First-principles data

When a (010) slab of LaO₂ [Immm] (13.2 Å thick) is calculated with r²SCAN, the IP is 5.0 eV. We ran r²SCAN on In6As5Sb [P-1] and found that its average DOS within approximately ±0.4 eV of the Fermi level is 0.440 states/eV per atom. We ran r²SCAN on MgHg₂Te₃ [Cc] and found that its computed electronic band gap is 0.6 eV. When neutral zinc on the titanium site (ZnTi) (site 1 of 2) in Ti₂Ir₂Co₂ZnAl [P4̄m2] (32-atom supercell, elemental reference states) is calculated with optPBE-vdW (remark: doubtful: it includes the strain energy of another functional's geometry), the defect formation energy is 1.4 eV.